According to an independent-particle absorption spectrum (r²SCAN, shifted to HSE06's gap), Be4Si11H21 [P-1] has a birefringence at 589 nm of 0.529 and a refractive index at 589 nm of 2.08.